DFT results

Compound  Symmetry  Functional  Remark  Formation energy [eV per atom]
Mo₃ReS₈  Pmm2, orthorhombic  PBE  doubtful: it includes the strain energy of another functional's geometry  -0.71
B₄P₂AsSb  Cm, monoclinic  MACE-MPA-0 (machine-learned potential)  -  0.00
Nb3SnS6Se2  Pm  optB88-vdW  -  -0.89
Ba₂ZrPbO₆  P4/mmm, tetragonal  revTPSS  doubtful: it includes the strain energy of another functional's geometry  -2.52